Task: estimate the r2SCAN meta-GGA result for monoclinic (P21/c) ZrO2 with In on 3.12% of the cation sites and Ta on 3.12% of the cation sites (stress-free, one quasi-random Zr30InTaO64 cell) (remark: not checked against measurements).
Answer: average ion-clamped dielectric constant ε_∞ 4.86

Task: estimate the r²SCAN+rVV10 result for P42/nmc-phase HfO2 whose cation sites are 6.25% Gd and whose O sites are 1.56% vacant, the vacancies compensating the dopant (epitaxially strained to the (001) plane of the polar phase at 0% biaxial strain, in its own lowest-energy orientation, single Hf30Gd2O63 SQS) (remark: not checked against measurements; the tetragonal cell is distorted, and is tetragonal only on average).
Answer: average ion-clamped dielectric constant ε_∞ 4.67